Crystal; Space group; Case; experiment; Functional; Remark; WF [eV]
VSiC2; P3m1, No. 156; (11-20)-oriented surface, 6.3 Å film; -; r2SCAN; -; 4.4
LaCo2Ge; R-3m, No. 166; (11-20)-oriented surface, 4.0 Å film; -; LDA; -; 3.6
hcp Cu; P6_3/mmc, No. 194; (0001)-oriented surface, 4.2 Å film; Cu (phase not stated): work function 4.65 eV (clean surface in vacuum); PBEsol; -; 4.9
Mn2NiZn; P4/mmm, No. 123; (110)-oriented surface, 6.1 Å film; -; PBEsol; -; 4.6
InAu2Bi; P-6m2, No. 187; (11-20)-oriented surface, 6.6 Å film; -; PBE; -; 4.3
Cr; -; (001)-oriented film, about 10 Å thick, with Fe for the outermost Cr; -; PBE; doubtful; 3.8
Na2Pt; P6_3/mmc, No. 194; (10-10)-oriented surface, 12.7 Å film; -; PBE; -; 2.2
ordered Ga0.5Al0.5; Cmmm, No. 65; (100)-oriented surface, 14.2 Å film; -; PBEsol; -; 4.2
SiC; P6_3/mmc, No. 194; (10-10)-oriented surface, 9.9 Å film; SiC (phase not stated): work function 3.5 eV (effective Richardson value, thermionic emission); PBEsol; -; 6.0
BaSn; Cmcm; (001) surface, 9.5 Å film; -; PBEsol; -; 3.0
YRu2Si2; I4/mmm; (100) surface, 8.3 Å film; -; PBEsol; -; 4.5
SrSi; Cmcm, No. 63; (100)-oriented surface, 9.4 Å film; -; rev-vdW-DF2; -; 3.3